Compound; Space group; Functional; ħω_p [eV]; Square root of the mean-square Fermi velocity [×10⁵ m/s]; Product of resistivity and mean free path [×10⁻¹⁶ Ω m²]; Lowest free-carrier plasma energy [eV]; Maximum plasma energy ħω_p [eV]; ρλ product along the best axis [×10⁻¹⁶ Ω m²]
Zr3Se4; Cmmm; r2SCAN meta-GGA; 4.35; 5.32; 15.7; 3.77; 5.20; 11.7